Computed values

Task: estimate the r²SCAN result for Sb-121 Mossbauer data on Mg6PdSb2 (magnesium palladium antimonide) (P-62m).
Answer: chemical isomer shift of antimony with respect to InSb 0.71 mm/s, quadrupole coupling eQV_zz at the Sb site 2.07 mm/s, zz component of the Sb electric-field-gradient tensor in its principal axis system -4.71 ×10²¹ V/m² and quadrupole asymmetry parameter for antimony 0.00